When the Zr_Cu + H_i defect complex in Cu (Fm-3m) (supercell of 108 sites, pair distance 2.07 Å, 4 shared host neighbours, H with 5 neighbouring Cu) is calculated with DFT (r2SCAN), the V_rel(pair) − ΣV_rel(isolated defects) is 0.6 Å^3, the maximum displacement d_max of the host atoms is 0.14 angstrom, the Zr Bader charge is 1.51 e, the closest Zr-Cu contact is 2.60 angstrom, the off-centre shift of zirconium relative to its lattice site is 0.09 angstrom and the H Bader charge is -0.36 e. When the Si-H pair (Si on Al's site and interstitial H) in Al (Fm-3m) (108-site supercell, 2.25 Å apart, sharing 4 host neighbours, H beside 5 Al) is calculated with DFT (r2SCAN), the V_rel(pair) − ΣV_rel(isolated defects) is -1.3 Å^3, the maximum displacement d_max of the host atoms is 0.05 angstrom, the Si Bader charge is -1.61 e, the closest Si-Al contact is 2.74 angstrom, the off-centre shift of silicon relative to its lattice site is 0.11 angstrom and the H Bader charge is -1.35 e.